Compound, Case, Functional, Remark, "Trap energy ET − EV for the -1/-2 transition, with respect to the a-SiO2 valence band [eV]", (-1/-2) charge transition level below the CBM of amorphous SiO2 [eV]
C_Si near the interface of SiO2 with the polar (0001) and (000-1) faces of 4H-SiC, "2.3 Å into the amorphous SiO2 from interface 2, the C face, (000-1), of 4H-SiC against SiO2, at a site bonded to 4 O", HSE06, one site in one model; a metastable level; includes a wider rearrangement of the stack; involves a charge that breaks a bond of the interface's own; not converged with the cell's size; this method missed its lab check, 4.75, 2.72